| crystal | symmetry | system | method | remark | surface energy σ [J/m^2] | experimental value |
|---|---|---|---|---|---|---|
| rhombohedral AgCoO2 (11-20) surface | R-3m | 4.3 Å thick | r2SCAN | doubtful: it includes the strain energy of another functional's geometry | 1.77 | - |
| hexagonal MnSb (11-20) surface | P63/mmc | 8.0 Å thick | PBE | doubtful: it includes the strain energy of another functional's geometry | 0.99 | - |
| HfSiC2 | R3m | (11-20) surface, 6.6 Å film | PET-MAD-S 1.6 (machine-learned potential) | - | 1.69 | - |
| fluorite-type CoSi2 (111) surface | Fm-3m | 18.4 Å thick | LDA | doubtful: it includes the strain energy of another functional's geometry | 1.82 | - |
| zincblende CdTe (110) surface | F-43m | 9.3 Å thick | Stillinger-Weber (force field) | - | 0.55 | - |
| orthorhombic ordered W0.8Mo0.2 (010) surface | Fmmm | 4.5 Å thick | PBE | - | 3.03 | - |
| tetragonal Mn2NiSi (100) surface | I-4m2 | 3.6 Å thick | PBEsol | - | 2.47 | - |
| orthorhombic NbSi4Ti (010) surface | Amm2 | 5.3 Å thick | PET-OMat-S (machine-learned potential) | - | 1.94 | - |
| B3 BeTe (110) surface | - | 5.9 Å thick | revPBE | - | 0.43 | - |
| orthorhombic C3NbTaV (010) surface | Imm2 | 6.6 Å thick | LDA | doubtful: it includes the strain energy of another functional's geometry | 1.91 | - |
| BaAl4 | I4/mmm | (100) surface, 6.9 Å film | r2SCAN | doubtful: it includes the strain energy of another functional's geometry | 0.88 | - |
| alpha-F2Pb (001) surface | - | 3.9 Å thick | RPBE | doubtful: it includes the strain energy of another functional's geometry | 0.07 | - |
| rhombohedral BiGa2Sb (11-20) surface | R3m | 4.5 Å thick | PET-OMat-S (machine-learned potential) | - | 0.31 | - |
| ilmenite-type MgO3Si (0001) surface | - | 13.7 Å thick | PBE | - | 0.98 | - |
| CaNi2Si2 | I4/mmm | (100) surface, 4.0 Å film | PET-OMat-S (machine-learned potential) | - | 1.28 | - |
| orthorhombic CdO3Sn (001) surface | Pnma | 8.2 Å thick | PBEsol | - | 1.23 | - |
| tetragonal O4VY (110) surface | I41/amd | 5.0 Å thick | MACE-MPA-0 (machine-learned potential) | - | 0.82 | - |
| trigonal CHfN2Nb2 (10-10) surface | P-3m1 | 5.5 Å thick | vdW-DF-C09 | doubtful: it includes the strain energy of another functional's geometry | 3.04 | - |
| monoclinic Co2NiSi2V (010) surface | P21/m | 5.3 Å thick | PBE | doubtful: it includes the strain energy of another functional's geometry | 2.49 | - |
| tetragonal HfNi2Si2 (100) surface | I4/mmm | 7.5 Å thick | PBE | - | 2.22 | - |
| tetragonal CdPbPt (100) surface | P4/nmm | 14.2 Å thick | LDA | doubtful: it includes the strain energy of another functional's geometry | 0.78 | - |
| orthorhombic BiISe (010) surface | Pnma | 6.3 Å thick | PBEsol | doubtful: it includes the strain energy of another functional's geometry | 0.43 | - |
| PtNiGeSi | P21/m | (010) surface, 7.2 Å film | PBE | - | 1.39 | - |
| orthorhombic ordered W0.25Mo0.75C (100) surface | Imm2 | 4.3 Å thick | MACE-MPA-0 (machine-learned potential) | - | 3.29 | - |
| orthorhombic NbO4W (010) surface | Cmmm | 14.1 Å thick | RPBE | doubtful: it includes the strain energy of another functional's geometry | 0.78 | - |
| Fe3Si | Fm-3m | (110) surface, 3.9 Å film | PBEsol | - | 2.56 | - |
| zincblende NNb (110) surface | - | 8.4 Å thick | MACE-MPA-0 (machine-learned potential) | - | 0.98 | - |
| SnGe2O6 | C2/c | (001) surface, 10.6 Å film | PBEsol | - | 1.34 | - |
| Ga | Cmce | (010) surface, 7.6 Å film | PBEsol | - | 0.91 | Ga (Cmce): mean surface energy = 0.77 J/m² (293 K) |
| tetragonal BaCdFSb (100) surface | P4/nmm | 4.6 Å thick | PBE | - | 0.43 | - |
| cubic AlMoTi2 (110) surface | Fm-3m | 6.7 Å thick | PBE | doubtful: it includes the strain energy of another functional's geometry | 2.07 | - |
| hexagonal InLaPt (10-10) surface | P-62m | 20.2 Å thick | PBE | - | 1.03 | - |